Calculated properties

bare (111)-oriented iridium surface, Cl atom (bonded to W; Cl-W 2.31 Å) of intact adsorbed WCl6, coverage 0.98 × 10¹⁴ cm⁻²; r2SCAN ΔSCF on r2SCAN+rVV10 geometries (remark: not checked against measurements; at best metastable, as a reacted form is lower); ΔBE(Cl 2p3/2) vs. Cl bonded to W in WCl$_{6}$(g) (adsorbate-free surface work function Φ added) -2.28 eV; Cl 2p3/2 BE shift, initial-state part (adsorbate-free surface WF added, reference: Cl bonded to W in gas-phase WCl$_{6}$) -0.30 eV; Cl 2p3/2 BE shift due to final-state effects, referenced to Cl bound to W in WCl$_{6}$ vapor (WF of the adsorbate-free surface added to the BE) -1.98 eV